First-principles data

## amorphous Al2O3 surface with an OH density of 7.2 nm⁻², reaction WF6 → WF5* + F* at a full inhibitor layer of bis(dimethylamino)dimethylsilane (bound by SiMe2(NMe2)2 + H* → SiC4H12N* + C2H7N; 1.8 per nm²), slab cell with a surface area of 1.11 nm²
HSE06-D3(BJ)//r2SCAN+rVV10 results
remark: not checked against measurements; from a constrained structure, not a true saddle; one patch of a glass that a learned potential made; other bonds change too; the slab has a lower form; the top may be a constrained point on the way into the layer
ΔE_TS (vs. separated reactants): -0.20 eV
transition-state energy difference between the inhibited and uninhibited surfaces (inhibited − uninhibited, each at its best site): 1.30 eV

## a-Si3N4 slab terminated by NH2 (4.3 nm⁻²) and NH (4.3 nm⁻²), reaction [C4H10N]H* + HfCp(NMe2)3 → [C4H10N]Hf(C5H5)(NMe2)2* + HNMe2 (HfCp(NMe2)3 = (cyclopentadienyl)tris(dimethylamido)hafnium) at a full inhibitor layer of butylamine (bound by BuNH2 → C4H11N*; 1.7 per nm²), slab cell with a surface area of 1.16 nm²
rev-vdW-DF2//r2SCAN+rVV10 results
remark: not checked against measurements; an unconfirmed saddle; its edge-sharing tetrahedra may be unusually reactive; one patch of a glass that a learned potential made; other bonds change too; the slab has a lower form
ΔE_TS (vs. separated reactants): 0.12 eV
transition-state energy relative to the adsorbed state: 1.06 eV

## amorphous SiO2 surface with an OH density of 4.1 nm⁻², reaction [C4H9O3P]H* + MoOCl4 → [C4H9O3P]MoOCl3* + HCl at a full inhibitor layer of butylphosphonic acid (bound by BuPO3H2 + OH* → PC4H10O3* + H2O; 3.4 per nm²), slab cell with a surface area of 1.45 nm²
optB88-vdW//r2SCAN+rVV10 results
remark: not checked against measurements; an unconfirmed saddle; one patch of a glass that a learned potential made; the slab has a lower form
ΔE_TS (vs. separated reactants): 0.03 eV
transition-state energy relative to the adsorbed state: 1.04 eV

## amorphous HfO2 surface with an OH density of 6.7 nm⁻², reaction O-H* + Hf(MeCp)2Me(OMe) → O-Hf(MeCp)2(OMe)* + CH4 (Hf(MeCp)2Me(OMe) = methoxo(methyl)bis(methylcyclopentadienyl)hafnium) at a full inhibitor layer of (dimethylamino)trimethylsilane (bound by SiMe3(NMe2) + H* → SiC3H9* + C2H7N; 2.5 per nm²), less one molecule per cell,, slab cell with a surface area of 1.19 nm²
ωB97M-V//r2SCAN+rVV10 results
remark: not checked against measurements; a spectator ligand has slipped on or left its metal; an unconfirmed saddle; one patch of a glass that a learned potential made
ΔE_TS (vs. separated reactants): 0.46 eV
transition-state energy relative to the adsorbed state: 1.81 eV
transition-state energy difference between the inhibited and uninhibited surfaces (inhibited − uninhibited, each at its best site): 0.95 eV

## clean (110) facet of W, reaction HfI4 → HfI3* + I* at a full inhibitor layer of (dimethylamino)trimethylsilane (bound by SiMe3(NMe2) → SiC5H14N* + ½ H2; 2.0 per nm²), slab cell with a surface area of 1.48 nm²
r2SCAN+rVV10 results
remark: not checked against measurements; the inhibitors move aside, over an unknown barrier; the top may be a constrained point on the way into the layer
ΔE_TS (vs. separated reactants): -0.34 eV
transition-state energy difference between the inhibited and uninhibited surfaces (inhibited − uninhibited, each at its best site): 4.85 eV

## clean (100)-oriented TiN surface, reaction RuO4 → RuO3* + O* at a full inhibitor layer of isopropanol (bound by iPrOH → C3H7O* + ½ H2; 5.0 per nm²), slab cell with a surface area of 1.78 nm²
r2SCAN+rVV10 results
remark: not checked against measurements; from a constrained structure, not a true saddle; its electronic state is in doubt; other bonds change too
ΔE_TS (vs. separated reactants): -4.24 eV
transition-state energy relative to the adsorbed state: 0.80 eV
transition-state energy difference between the inhibited and uninhibited surfaces (inhibited − uninhibited, each at its best site): 2.74 eV

## clean (0001) facet of Ru, reaction Ru(chd)(CO)3 → C9H7O3Ru* + H* (by C-H scission; Ru(chd)(CO)3 = tricarbonyl(1,3-cyclohexadiene)ruthenium) at a full inhibitor layer of ethanol (bound by EtOH → C2H5O* + ½ H2; 5.7 per nm²), less one molecule per cell,, slab cell with a surface area of 1.57 nm²
rev-vdW-DF2//r2SCAN+rVV10 results
remark: not checked against measurements; an unconfirmed saddle; the inhibitors move aside, over an unknown barrier
ΔE_TS (vs. separated reactants): 0.55 eV
transition-state energy relative to the adsorbed state: 1.16 eV
transition-state energy difference between the inhibited and uninhibited surfaces (inhibited − uninhibited, each at its best site): 2.96 eV

## clean (110) facet of Mo, reaction [C5H7O2]* + Ru(tmm)(CO)3 → [C5H7O2]Ru(tmm)(CO)2* + CO (Ru(tmm)(CO)3 = tricarbonyl(trimethylenemethane)ruthenium) at a full inhibitor layer of acetylacetone (enol) (bound by Hacac → C5H7O2* + ½ H2; 3.3 per nm²), slab cell with a surface area of 1.54 nm²
r2SCAN+rVV10 results
remark: not checked against measurements; a higher saddle may lie on the way; an unconfirmed saddle
ΔE_TS (vs. separated reactants): 2.49 eV
transition-state energy relative to the adsorbed state: 3.03 eV